{"formula": "GaAlAs₂", "sg": "P1", "case": "substitutional Si impurity at the Ga site (Si_Ga) (site 1 of 3), 1 out of 6", "xc": "WC", "computed largest gap near EF [eV]": 0.696, "computed ε(lowest unoccupied) − ε(highest occupied) [eV]": 0.000}
{"formula": "GeSiC₂", "sg": "P3m1", "case": "neutral antisite C on the Si sublattice (C_Si) (site 2 of 2), 32 atoms per supercell", "xc": "GFN1-xTB (tight binding)", "computed largest gap near EF [eV]": 1.831, "computed ε(lowest unoccupied) − ε(highest occupied) [eV]": 1.831}
{"formula": "In₂SeS", "sg": "R3m", "case": "neutral antisite Se on the S sublattice (Se_S), 28 atoms per supercell", "xc": "HSE06@PBE", "computed largest gap near EF [eV]": 1.121, "computed ε(lowest unoccupied) − ε(highest occupied) [eV]": 1.121}
{"formula": "AlIn₂GaP₄", "sg": "Pm", "case": "substitutional Si impurity at the P site (Si_P) (site 2 of 4), with 6.25% silicon", "xc": "r²SCAN+D4", "computed largest gap near EF [eV]": 1.427, "computed ε(lowest unoccupied) − ε(highest occupied) [eV]": 0.000, "experimental value": "undoped Al0.25Ga0.25In0.5P (alloy, F-43m): band gap = 2.25 eV (disordered alloy, at direct-indirect crossover composition)"}